{"formula": "clean rutile TiO₂(110)", "case": "F atom (bonded to 2 Ti of the surface) of reacted MoF6 (split into F4MoO (with O from the slab, on O and Ti) and 2 × F (on Ti)), adsorption density 0.87 nm⁻²", "xc": "r²SCAN+rVV10", "remark": "other products may be lower", "F–Ti bond length to the surface [Å]": 1.98, "vertical distance above the highest heavy atom of the adsorbate-free surface [Å]": -0.1}